First-principles data

Q: What does DD-RSH-CAM give for Bi on the S site in Ge4SSe3 (P-1, triclinic) (ordered alloy) (remark: this charge state isn't settled)?
A: The Bi–Ge nearest-neighbour bond length for charge +2 is 2.80 Å and the off-center distance of the Bi dopant, charge state +2 is 0.47 Å.